Calculated properties

Pt2Ni3Cu(001) [P2/m, no. 10], 12.5 Å slab / PBEsol (remark: doubtful: it includes the strain energy of another functional's geometry) / surface energy 2.11 J/m²
L10 PdNi(110) [P4/mmm, no. 123], 3.8 Å slab / PBEsol / surface energy 2.08 J/m²
LiAlS2 [R3m], (11-20) surface, 9.5 Å film / PBE+D4 (remark: doubtful: it includes the strain energy of another functional's geometry) / surface energy 0.48 J/m²
NbS [P-6m2], (11-20) surface, 9.8 Å film / MS2 (remark: doubtful: it includes the strain energy of another functional's geometry) / surface energy 1.32 J/m²
Mg3Zn2O5 [I4/mmm], (110) surface, 6.4 Å film / PBEsol / surface energy 0.90 J/m²
4H-Cu [P63/mmc], (0001) surface, 14.5 Å film / LDA (VWN) (remark: doubtful: it includes the strain energy of another functional's geometry) / surface energy 1.81 J/m²; vs experimental value: Cu (Fm-3m): mean surface energy 1.65 J/m²
alpha-CdSO4(100), 9.9 Å slab / PBE+D3 / surface energy 0.63 J/m²
SrCuO2(001) [Cmcm, no. 63], 7.8 Å slab / PET-MAD-S 1.6 (machine-learned potential) / surface energy 0.99 J/m²
TaAs2(100) [C2/m, no. 12], 8.1 Å slab / r²SCAN / surface energy 1.56 J/m²
NiO [Fm-3m], (110) surface, 5.7 Å film / PET-OMAD-S (machine-learned potential) / surface energy 0.98 J/m²
AgIn2 [P-3m1], (10-11) surface, 8.1 Å film / MACE-MPA-0 (machine-learned potential) / surface energy 0.46 J/m²
ZrTi2N3 [Immm], (010) surface, 8.7 Å film / PET-OMat-S (machine-learned potential) / surface energy 1.10 J/m²